## La2InSn2 (Immm)
r2SCAN meta-GGA results
theoretical density: 6.85 g/cm3
cohesive energy of the solid: 4.13 eV/atom